Computed values

Q: What does r2SCAN+rVV10 give for the reaction O-H* + Ru(tmm)(CO)3 → O-Ru(CO)3(tmm·H)* (Ru(tmm)(CO)3 = tricarbonyl(trimethylenemethane)ruthenium) at a full inhibitor layer of butyltrihydroxysilane (bound by Si(nBu)(OH)3 → SiC4H11O3* + H*; 2.8 per nm²) on amorphous SiO2 with a methylated surface, used as a model of SiOCH, having 2.8 Si-CH3 and 1.4 OH per square nanometer (1.45 nm² cell) (remark: not checked against measurements; from a constrained structure, not a true saddle; one patch of a glass that a learned potential made; the slab may have a lower form; the true top may be higher)?
A: The transition-state level, with the zero of energy at the separated reactants is 1.50 eV, the transition-state energy relative to the adsorbed state is 2.12 eV and the inhibitor-induced shift in transition-state energy (inhibited minus uninhibited surface, each at its best site) is 1.05 eV.